DFT results

crystal  symmetry  system  functional  remark  computed energy gap of the photodiode's absorbing layer [eV]
orthorhombic BaGe₂PN₅  P2₁2₁2₁  wavelength: 248, thickness: 2000, diameter: 50, bias: 3, gap: HSE06, bands: semilocal, shift: 0.44  HSE06, with r2SCAN's spin-orbit correction and a shift set by hand  with an input set by hand  4.27
4H-AlN  P6₃mc  -  HSE06, without spin-orbit coupling  -  5.31
orthorhombic CdGaAsS  Pmn2₁  wavelength: 530, thickness: 600, diameter: 10, bias: 0.5, gap: HSE06, bands: semilocal  HSE06, with r2SCAN's spin-orbit correction  -  1.53
tetragonal HgGaAlGeAs₄  I-4  wavelength: 940, thickness: 600, diameter: 5, bias: 1.2, gap: G0W0, bands: hse06  G₀W₀@r2SCAN, with r2SCAN's spin-orbit correction  -  0.79
MgSnN2  Pna21  wavelength: 470, thickness: 500, diameter: 20, bias: 1.2, gap: HSE06, bands: semilocal  HSE06, with r2SCAN's spin-orbit correction  -  2.32
rhombohedral Zn₄Ga₅Al₃O₁₆  R-3m  wavelength: 213, thickness: 1000, diameter: 30, bias: 2, gap: G0W0, bands: semilocal  G₀W₀@r2SCAN, with r2SCAN's spin-orbit correction  -  5.67
β-LiGaO₂  -  wavelength: 193, thickness: 1200, diameter: 40, bias: 3, gap: HSE06, bands: semilocal  HSE06, with r2SCAN's spin-orbit correction  -  5.09
orthorhombic CaTeO₄  Pbcn  -  HSE06, with r2SCAN's spin-orbit correction  -  4.36
zinc blende YN  -  wavelength: 266, thickness: 1000, diameter: 30, bias: 2, gap: HSE06, bands: semilocal  HSE06, with r2SCAN's spin-orbit correction  -  3.04
tetragonal In₃As₂P  I-4m2  wavelength: 850, thickness: 1500, diameter: 30, bias: 3, gap: HSE06, bands: hse06  HSE06, with r2SCAN's spin-orbit correction  -  0.64
rhombohedral CaBiO₃  R3  wavelength: 430, thickness: 400, diameter: 20, bias: 0.8, gap: G0W0, bands: semilocal  G₀W₀@r2SCAN, with r2SCAN's spin-orbit correction  -  1.89
orthorhombic YScGaSbO₇  Ima2  wavelength: 248, thickness: 2000, diameter: 50, bias: 3, gap: HSE06, bands: semilocal  HSE06, with r2SCAN's spin-orbit correction  -  4.57